compound  symmetry  case  functional  remark  result
the reaction CHNH2* → CHNH* + H* on Si/Ti-terminated Ti5Si3(0001)  -  -  harmonic transition-state theory on r2SCAN+rVV10//rev-vdW-DF2  the same calculation in rev-vdW-DF2 missed its lab check on barriers; run without spin, with rev-vdW-DF2's change with spin added; the program warned about an electronic state  log10 of the rate constant of the forward reaction in s⁻¹ at 200 °C 1.3; log10 of the rate constant of the forward reaction in s⁻¹ at 300 °C 3.4; log10 of the rate constant of the forward reaction in s⁻¹ at 400 °C 4.8; 300 °C reverse rate constant per site at unit coverages, log10(k/s⁻¹) -13.1
O dangling bond (back-bonded to two Hf atoms) with added H near the amorphous HfO$_2$/monolayer WSe$_2$ interface  -  1.2 Å deep in a-HfO$_2$, measured from interface 2  r2SCAN+rVV10  one site in one model; a lower structure may be missing; not checked against measurements  passivation reaction energy (negative if exothermic) exchanging atoms with H2 molecules (Fermi level at mid-gap of monolayer WSe2) -1.21 eV
amorphous InGaZnO4 of low density (5.24 g/cm³)  -  O atom (bonded to 1 In, 1 Ga and 2 Zn at 1.84 to 2.57 Å), defect-free, quenched sample 1  r²SCAN  such values missed their lab check; a learned potential made the glass  ¹⁷O quadrupolar coupling constant C_Q 2.39 MHz; EFG asymmetry parameter η 0.34
diamond (carbon)  -  Cu$_\text{C}$ defect, spin-polarized, total moment 2 μB at charge state -1 and 1 μB at charge state -2  r²SCAN  such energies were too low in their lab check  vertical emission energy for radiative electron capture at charge state -1 0.67 eV; optical ionization energy (vertical) for electron detrapping from charge -2 0.95 eV; vertical emission energy for radiative capture of a hole by the defect in charge state -2 3.41 eV; vertical photoionisation energy for hole release from charge state -1 3.69 eV
threefold-coordinated Si atom bonded to two Si and one O, close to the HfO$_2$/Si(001) interface  -  0.6 Å into the Si from interface 2, the lower (001) face of Si against HfO2, total charge 0, reaction: Si• + H2 → Si-H + H  HISS  one path at one site in one model; the released atom ends up bonded, not free; the same calculation in HSE06 missed its lab check  initial-state energy on the reaction path, measured from the bare neutral dangling bond and isolated H$_2$ 0.22 eV; energy of the transition state with respect to the neutral dangling bond plus free H$_2$ 0.95 eV; E$_{FS}$ relative to neutral DB + H$_2$(g) 0.26 eV; ΔE$_{rxn}$ (separated reactants → separated products) 0.87 eV
Si–O scission in Si(OH)$_2$F-OH by HF$_2$⁻(aq)  -  associative attack at 1 molar etchant, with 3 more water molecules included explicitly  PBE0-D3(BJ)/SMD//B3LYP-D4  this method missed its lab check; the change with temperature is unreliable  log10 of the pseudo-first-order Eyring rate constant per bond in s⁻¹ at 80 °C and 1 mol/L etchant 6.5
GeH$_4$/Si(100)-p(2×2), clean surface with buckled dimers  -  coverage 0.85 per nm², reacted: split into GeH3 (on Si) and H (on Si), 1 Ge-H bond opened  RPBE-D3//r2SCAN+rVV10  the same calculation in r2SCAN+rVV10 missed its lab check; other products may be lower  reactive chemisorption energy, gas-phase reference (negative = exothermic) -1.81 eV
gas-phase reaction SiH2F2 → SiHF2 + H  -  -  ωB97M-V//PBE0-D3(BJ)  -  BDE at 298 K 403.8 kJ mol⁻¹; Gibbs free energy of reaction at 298 K and 1 bar 367 kJ mol⁻¹; Gibbs free energy of reaction at 500 K and 1 bar 341 kJ mol⁻¹; Gibbs free energy of reaction at 700 K and 1 bar 314 kJ mol⁻¹
2H-WS2  P63/mmc  interstitial Ar, with the pure elements as reservoirs  rev-vdW-DF2 with HSE06 band edges  a lower state may be missing; not converged with the cell's size; not checked against measurements  energy of defect formation with the Fermi level at the gap centre 3.77 eV; lowest-formation-energy charge state at midgap 0.00 e
reaction TiF4* + Al* → TiF3* + AlF* on Al-terminated γ-TiAl(110)  -  -  r2SCAN+rVV10//rev-vdW-DF2  the same calculation in rev-vdW-DF2 missed its lab check; the saddle is only one stage's, and another may be higher; DFT didn't follow the whole path; the slab's lower magnetic state isn't used  ΔE‡ from the separately adsorbed reactants 0.48 eV
clean NiSi(010) (Pnma setting, b the shortest axis)  -  surface Si atom (bonded to H, 4 Ni and Si; 0.1 Å above the adsorbate-free surface's top heavy atom) beside reacted SiH4 (split into SiH3 (on Ni and Si) and H (on Si)), adsorbate coverage of 0.89 per nm²  r2SCAN ΔSCF on r2SCAN+rVV10 geometries  its lab check passed, but had no case like this; the thin slab distorts; the surface is metastable, as it has a lower form; other products may be lower  BE(Si 2p3/2) relative to the Fermi edge with single-line experimental calibration 99.17 eV; XPS chemical shift of Si 2p3/2 from the substrate component -0.40 eV; initial-state term of ΔE$_B$(Si 2p3/2) relative to the substrate line -0.49 eV; final-state component of the Si 2p3/2 CLS (referenced to the substrate line) 0.09 eV
gas-phase dissociative ionization e⁻ + Se(OH)(OEt) → Se(OH)⁺ + OEt + 2 e⁻  -  -  PBE0-D3(BJ)//ωB97X-D3(BJ)  not checked against measurements; a structure keeps a stray imaginary mode  0 K thermochemical threshold energy 11.38 eV